{"compound": "bare W(110) versus amorphous SiO2 with 4.1 OH per nm²", "system": "initial uptake of MoOCl4 after the inhibitor acetylacetone (enol) (100 Pa; a layer with a one-molecule gap in each cell wherever it stays), precursor at 10 Pa", "method": "transition-state theory on optB88-vdW//r²SCAN+rVV10 (no better than guessing on published processes)", "remark": "r2SCAN+rVV10 missed its lab check on sticking probabilities; first steps on ideal surfaces, not a film's selectivity; one patch of a glass that a learned potential made; the slab has a lower form; this approach missed its lab check on selectivity; uptake on W(110) may be too high", "log10 uptake rate on W(110) minus log10 uptake rate on SiO₂ at 250 °C": 1.1, "log10 uptake rate on W(110) minus log10 uptake rate on SiO₂ at 400 °C": 1.9, "log10 uptake rate on W(110) minus log10 uptake rate on SiO₂ at 550 °C": 2.4}